First-principles data

Within PBEsol, a neutral Ru vacancy in BaRu2P2 [I4/mmm] (25-atom cell) is found to have an average outward movement of the atoms coordinating the defect site of -0.093 Å and a maximum atomic displacement in the host lattice of 0.105 Å.

Within vdW-DF, Bi substituting for Mo in MoVS4 [P-6m2] (1 in 4) (remark: doubtful: it includes the strain energy of another functional's geometry) is found to have a ΔE_sub of 6.1 eV.

The (0001) surface plane of alpha-Bi (3.9 Å film) was studied in PET-OMAD-S (machine-learned potential), where its specific surface energy equals 0.2 J/m2. Experiment gives Bi (phase not stated) a mean surface energy of 0.5 J/m² (513 K).

Within PBE, the (100) surface plane of orthorhombic K2PdAs2 [Cmcm, no. 63] (9.9 Å film) is found to have a ⟨dNN⟩ of 2.808 Å, a film thickness (nucleus to nucleus) of 9.027 Å and a minimum nearest-neighbour distance of 2.460 Å.

Within HSE06@PBE, YIn2GaN4 [Cm] is found to have a computed direct gap Eg,dir of 1.493 eV.

A neutral selenium-site vacancy (next to 3 Hf) in trigonal ordered Hf0.5Ti0.5SeTe [P3m1, no. 156] (24-atom cell) was studied in r2SCAN+D3(BJ), where its electronic density of states near the Fermi level (within about 0.4 eV) equals 0.395 states/eV per atom.

Within LAK, the (11-20) surface plane of hexagonal NaBeAs [P63/mmc, no. 194] (7.6 Å film) is found to have an EA of 2.6 eV.

Neutral antisite aluminum on the arsenic sublattice in AlAs (54-atom cell) was studied in PBE, where its maximum local spin moment equals 0.725 μ_B.